Simulation summary

- TaNbAs2 in Imm2: PBEsol enthalpy of formation -0.68 eV per atom
- titanium disulfide in #164, freestanding sheet, thickness of 5 layers: r2SCAN vacuum work function 5.92 eV